Computed values

[DFT-LDA] NbW₃Se₈ in No. 25, under biaxial strain of -2% in the (010) plane: volume = 19.2 Å³ per atom
[r2SCAN+rVV10] ZrTiSi₂ in No. 47, under 8 GPa: density of states within about 0.2 eV of the Fermi level = 0.434 states/eV per atom, mean Fermi velocity = 5.583 10⁵ m/s
[DFT (PBEsol)] K3B2Nb3O12 in P31m, +0.8% biaxial strain in the (0001) plane (remark: doubtful): hole mass (harmonic mean over directions) = 1.957 m_e
[PBE+D3(BJ)] BiSb3SeTe5 in Cm, +1.6% biaxial strain in the (010) plane: longest distance from Sb to its first shell of neighbours = 3.240 Å, strain normal to the (010) plane = -0.894 %